- zinc zirconium iodide (ZnZrI6) (space group R3), applied [11-20]–[1-100] shear of +4.5%: PET-OMat-S+D3(BJ) (machine-learned potential) E(ε) − E(0) -0.534 meV atom⁻¹, σ_shear -0.124 GPa